Calculated properties

Calculations on Sb_{P}^{0} in Ga3P2Sb [I-4m2] (supercell size: 30 atoms, reference: pure elements) with DFT (LDA) (remark: doubtful: it includes the strain energy of another functional's geometry) yield a formation energy of 0.46 eV. With PW91, we obtain for BaSrTi2Te6 [P-6m2] an electronic DOS in a window of about ±0.4 eV centered on the Fermi energy of 0.501 states/eV per atom.